First-principles data

r2SCAN meta-GGA gives Hf2Ti6WN9 (space group R3m) a net magnetization of 0.00 μB per atom. r²SCAN+rVV10 gives ordered SrPbTe₀.₅Se₁.₅ (space group I4/mmm) a net magnetization of 0.00 μB per atom. r2SCAN meta-GGA predicts that Mo2CoAs3 (space group P21/m) has a net magnetization of 0.00 μB per atom. r2SCAN meta-GGA predicts that TiW4C5 (space group P63/mmc) has a net magnetization of 0.00 μB per atom. rev-vdW-DF2 predicts that GaO (space group P63/mmc) has a net magnetization of 0.00 μB per atom. r2SCAN meta-GGA gives Fe5Co2Pd5 (space group P4/mmm) a net magnetization of 1.74 μB per atom. r²SCAN+rVV10 predicts that K₇Sc₁₅S₁₈ (space group P3̄) (remark: the magnetic order is undecided) has a net magnetization of 0.01 μB per atom. r2SCAN meta-GGA predicts that Be₂B₂O₅ (space group C2/c) has a net magnetization of 0.00 μB per atom.